Computed values

[ωB97M-V//ωB97X-D3(BJ)] the gas-phase dissociation SiO(OH)2⁻ → SiO(OH) + OH⁻ (remark: not checked against measurements): energy of dissociation at 0 K = 4.21 eV
[r2SCAN + SOC + Boltzmann transport with a constant mean free path] LaCuGe₂ in Cmcm, #63, r2SCAN-optimized geometry with lattice parameters c < a < b (remark: not checked against measurements): three-axis average of the transverse orbital MR at a field-mean free path product of 100 T nm = 4.4 %, three-axis average of the transverse orbital MR at a field-mean free path product of 1000 T nm = 94 %, orbital Δρ_∥/ρ_0 averaged over three axes at Bℓ = 100 T·nm = 2.5 %, orbital Δρ_∥/ρ_0 averaged over three axes at Bℓ = 1000 T·nm = 40 %
[r2SCAN+rVV10] amorphous Si₃N₄ with 4.3×10¹⁴ cm⁻² NH₂ and 4.3×10¹⁴ cm⁻² NH, reaction tBuCOOH → O2CtBu* + H* (by O-H scission, opening one of the surface's Si-N bonds; tBuCOOH = pivalic acid), slab cell with a surface area of 1.16 nm² (remark: not checked against measurements; its edge-sharing tetrahedra may be unusually reactive; one patch of a glass that a learned potential made; the slab has a lower form): reaction energy to the adsorbed products, relative to the separated reactants = -1.42 eV
[DFT (r2SCAN)] F on O's site in amorphous In-Ga-Zn oxide (In:Ga:Zn = 10:1:1), charge +1, as a fluoride ion, with F bonded to In at 2.25 Å, In at 2.29 Å, In at 2.31 Å (remark: a learned potential made the glass): highest harmonic vibrational frequency of the defect atoms (host fixed) = 343 cm^-1, Bader charge q_Bader of that F = -0.80 e
[r2SCAN+rVV10] ZB ZnO containing 25% calcium (cation basis), 0 GPa, Zn₃₆Ca₁₂O₄₈ quasirandom supercell, single configuration (remark: not checked against measurements): energy relative to the wurtzite phase = 47.5 meV per formula unit
[r2SCAN ΔSCF] amorphous InGaZnO4 of low density (4.75 g/cm³), Zn atom (neighbours O at 1.86, 1.87 and 1.94 Å; nearest metal Zn at 3.07 Å; 2.03 Å from the defect) at an O vacancy (charge +2; the missing O was bonded to 1 In and 3 Zn; nearest metals In at 2.0 Å, Zn at 2.0 Å, Zn at 2.3 Å, Zn at 3.1 Å and Zn at 3.2 Å) (remark: not checked against measurements; a learned potential made the glass; without the cell's charged background, about 0.2 eV higher per unit of positive charge): Zn 2p core-level binding energy shift relative to the Zn average in the defect-free film = 0.67 eV
[r2SCAN+rVV10] OH-terminated amorphous SiO₂ (4.1 OH nm⁻²), band of the Si-O stretch of OH bonded to Si (mixed with the motion of the slab's own bonds; Si-O stretch of O bonded to Hf and Si; one mode per cell) at the reacting site before the step O-H* + (O)2HfCl2* → (O)3HfCl* + HCl (earlier: HfCl4 binds at O-H and loses Cl as HCl, then the grafted group loses Cl as HCl to another O-H), A_cell = 1.5 nm² (remark: one small patch, and a learned potential made the glass): mean length of the bonds involved in the stretch = 1.602 Å, interatomic force constant along the bond axis, from the Cartesian Hessian = 30.9 eV/Å², portion of the band attributable to the stated motion = 43 %
[HSE06 on r2SCAN+rVV10 geometries] La impurity replacing Zr at the 180° DW on (010) in the polar o-phase (Pca2_1) of ZrO₂, tetragonal mode preserved across the wall, polar layers in registry, charge state -1, defect at (0, 0, 0) in the nonpolar parent cell, one defect per 54 Å² of wall, wall motion with O remaining inside its cation tetrahedron (remark: not checked against measurements): domain-wall motion barrier without the defect, for the same wall area = 0.041 eV
[HSE06 on r2SCAN geometries] non-crystalline In-Ga oxide of metal composition In:Ga = 1:1, O atom (bonded to 2 In and 2 Ga; 3.65 Å from the defect) at interstitial H (charge +1; as a hydroxyl; nearest metals In at 2.7 Å, In at 2.7 Å, In at 2.7 Å, Ga at 3.0 Å and In at 3.3 Å) (remark: such values missed their lab check; a learned potential made the glass): ¹⁷O C_Q = -2.36 MHz
[DFT (r2SCAN)] Pb₂ZrTiO₆ in R3m, #160, W substitutional on Pb, 3a site, CN = 9 (O), d_avg = 2.77 Å (remark: the spin is unsure): W site-projected magnetic moment inside the PAW augmentation sphere, defect charge +3 = 0.81 μ_B, W site-projected magnetic moment inside the PAW augmentation sphere, defect charge +2 = 1.61 μ_B, W site-projected magnetic moment inside the PAW augmentation sphere, defect charge -2 = 1.56 μ_B
[optB88-vdW//rev-vdW-DF2] 3R-ZrCl2 in R3m (remark: not checked against measurements): enthalpy of formation = -1.94 eV/atom [experiment: ZrCl2 (phase not stated): formation enthalpy -502 kJ/mol (298.15 K)]
[BEEF-vdW on rescaled rev-vdW-DF2 geometries] one Ag atom filling a monovacancy 1.8 Å beneath the Ir(100) surface (remark: the same calculation in rev-vdW-DF2 missed its lab check on pure metals; the real surface reconstructs, unlike this one): substitution energy E_sub (Ag on the Ir site, elemental solid reference states) = 1.77 eV, ΔE_seg (this site minus the equivalent site at 3.8 Å depth) = 0.29 eV
[DFT (r2SCAN)] C diffusion in the fcc Rh matrix, away from grain boundaries (remark: this method missed its lab check): activation energy for diffusion (including any defect formation energy) = 1.61 eV
[ωB97M-V/C-PCM//B3LYP-D4] aqueous reaction with reactants CH₃C(O)OOH and Si(GeH₃)₃(OSiH₃) and products CH₃COOH and Si(GeH₃)₂(OGeH₃)(OSiH₃), in pure water, 1 M undissociated molecules, continuum solvation only (remark: checked against only a few measurements): change in Gibbs energy on reaction at 25 °C = -445.2 kJ/mol
[PBEsol on rescaled r2SCAN geometries (VASP)] GaP in F-43m, #216, yttrium on a gallium site at an antiphase domain boundary lying on (110), laterally displaced from the ideal structure, net charge 0 e (e > 0) (remark: not checked against measurements; the reference site may not be converged): E_seg at the site nearest the fault plane, negative for binding = 0.468 eV, minimum segregation energy among sites near the fault, negative if attractive = -0.269 eV
[r2SCAN + T-matrix and Boltzmann transport] cubic diamond (C), substitutional B atom, BTE-RTA, T = 300 K, q = -1, n_def = 1e20 cm⁻³, carrier-phonon scattering not included (remark: this method missed its lab check on dopants that give free carriers): phonon frequency at 50% cumulative lattice thermal conductivity = 13 THz, MFP at the 50% point of the phonon thermal conductivity accumulation function = 550 nm
[PBE0-D3(BJ)//ωB97X-D3(BJ)] gas-phase ion-pair formation e⁻ + WO2(OMe) → WO(OMe)⁺ + O⁻ + e⁻ (remark: not checked against measurements; a ground state's spin is unsure): minimum energy thermochemically required for the reaction at 0 K = 13.43 eV
[rev-vdW-DF2] HfCl₄ adsorbate on the clean (111) surface of copper, non-dissociative adsorption, θ = 1.14 nm⁻²: d_min(Hf_ads-Cu_surf) = 2.54 Å
[optB88-vdW//rev-vdW-DF2] oxygen transfer from adsorbed CO₂ to the N-terminated ε-TaN(10-11) surface to form adsorbed CO (remark: not checked against measurements): ΔE of reaction with adsorbates at infinite separation = -0.98 eV
[PBEsol on r2SCAN geometries] an extra Ru atom in amorphous Ru72B28, relaxed from the largest voids, mean over sites (remark: not checked against measurements; a learned potential made the glass; other atoms move most in some hops; a lower path may be missing): saddle-point energy of the lowest-barrier hop relative to bulk Ru = 2.65 eV
[DFT (PBEsol)] Mo in Im-3m, He migration by the interstitial mechanism, path: the lowest for long-range travel (remark: this method missed its lab check): pressure derivative of the migration barrier, dE_m/dP = 0.2 Å3, rate of change of the diffusion barrier with equibiaxial tensile strain in the (110) plane, lowest value over orientations = -34 meV/%, rate of change of the diffusion barrier with equibiaxial tensile strain in the (110) plane, highest value over orientations = 6 meV/%, min. dE_m/dε over orientations (uniaxial stress ∥ [100], tensile ε > 0) = -15 meV/%, max. dE_m/dε over orientations (uniaxial stress ∥ [100], tensile ε > 0) = 4 meV/%
[r2SCAN+rVV10//rev-vdW-DF2] CH₄* on the Si-terminated RhSi(011) surface (MnP structure type, axes b < a < c) (remark: the same calculation in rev-vdW-DF2 missed its lab check on binding energies): harmonic ΔG_ads at 200 °C, 10 Pa = 0.63 eV, harmonic ΔG_ads at 300 °C, 10 Pa = 0.78 eV, harmonic ΔG_ads at 400 °C, 10 Pa = 0.93 eV
[RPBE on r2SCAN+rVV10 geometries] tetragonal P4mm PbTiO₃(001) ferroelectric capacitor with Pt(001) electrodes under short-circuit boundary conditions, t_FE = 17 cation layers, TiO₂-terminated, film strain ε_xx = ε_yy = -1%, FCC Pt strained to the FE lattice, sharp interfaces, single domain (remark: not checked against measurements): internal electric field along the film normal (positive along the polarization) = -0.2 MV/cm
[a mean-field microkinetic model on r2SCAN+rVV10//rev-vdW-DF2 (worse than guessing on published processes)] thermal ALD of Ni2Si on Ni-terminated δ-Ni2Si(100) (axes b < a < c) from Ni(tmeda)Cl2, then Si2Cl6, then H2, doses: 10 Pa for 2 s then 100 Pa for 10 s then 100 Pa for 10 s, with 5 s purges, tmeda: tetramethylethylenediamine (remark: this model missed its lab check; growth from the precursor alone may be false; the model has no sink for the precursor's carbon, so any that stays limits growth; the precursor may be bound too weakly, as this method favours another spin; a dose's limit may be the assumed depth at some temperatures): lowest deposition temperature within the ALD window, scanned from 50 to 400 °C = 75 °C
[transition-state theory on optB88-vdW//r2SCAN+rVV10] a-Al₂O₃ with a surface OH coverage of 7.2 per nm², reaction PH2(tBu) → C4H10P* + H* (by P-H scission, with the H going to the surface's O; PH2(tBu) = (tert-butyl)phosphine), 1.11 nm² surface unit cell, gas-phase pressure of 10 Pa (remark: r2SCAN+rVV10 missed its lab check on sticking probabilities; a lower path may exist; one patch of a glass that a learned potential made; the product can fall back, so it assumes a further step that takes 1 s; the slab has a lower form): log10 of the site-normalised net rate (s⁻¹) at 150 °C, parallel reactions not considered = -16.4, log10 of the site-normalised net rate (s⁻¹) at 250 °C, parallel reactions not considered = -15.8, log10 of the site-normalised net rate (s⁻¹) at 350 °C, parallel reactions not considered = -15.4, log10 of the site-normalised net rate (s⁻¹) at 450 °C, parallel reactions not considered = -15.0
[ωB97M-V//ωB97X-D3(BJ)] the gas-phase dissociation ZrCl2(OH)⁺ → ZrCl2 + OH⁺ (remark: not checked against measurements): energy of dissociation at 0 K = 11.27 eV
[r2SCAN-D4//ωB97X-D3(BJ)] gas-phase dissociation GeCp(OH) → Ge(OH) + Cp (remark: not checked against measurements): dissociation energy at 0 K = 2.75 eV
[r2SCAN+rVV10] Er-substituted polar orthorhombic ZrO₂ with Er on 6.25% of cation sites and 1.56% of the O sites vacant to compensate it, coherently strained (111) film, -2% biaxial, disorder represented by one Zr₃₀Er₂O₆₃ quasirandom cell, single ferroelectric domain, 1-axis long, 3-axis parallel to the fluorite-referenced polarization (remark: not checked against measurements): e33 = -2.04 C/m2, e31 = -0.78 C/m2, e32 = -1.99 C/m2, e15 = -0.07 C/m2, e24 = 0.78 C/m2
[DFT (r2SCAN)] c-Si, substitutional Cu atom, most stable configuration of each charge state (remark: the spin is unsure): (+/0) thermodynamic transition level above the valence band edge = 0.03 eV, shift per unit pressure of the (+1/0) defect level measured from the valence band edge, E_T − E_V = -2 meV/GPa, rate of change with pressure of E_C − E_T for the (+1/0) level = -15 meV/GPa [experiment: Si (Fd-3m): defect level above the valence band 0.24 eV (for Cu, donor, deep)]
[r2SCAN-D4/SMD//B3LYP-D4] aqueous cleavage of the Si-O bond of Si(OSiH3)2(CH3)-OSiH3 (a cluster model of a low-k organosilicate) by NH2OH (by its O), associative attack at 1 molar etchant, with 3 more water molecules included explicitly (remark: this method missed its lab check; the change with temperature is unreliable): common logarithm of the transition-state theory (TST) rate per bond per second in 1 molar etchant at 80 °C = -1.8
[CCSD(T)//ωB97X-D3(BJ)] the gas-phase dissociative electron attachment e⁻ + ScCl2(SMe) → ScCl(SMe) + Cl⁻ (remark: not checked against measurements): minimum energy thermochemically required for the reaction at 0 K = 2.06 eV
[r2SCAN+rVV10//rev-vdW-DF2] C₂H₅(ads) → C₂H₄(ads) + H(ads) on CoAl(110) with mixed Al/Co termination (remark: the same calculation in rev-vdW-DF2 missed its lab check; the slab's lower magnetic state isn't used): E_a from the adsorbed reactant = 0.14 eV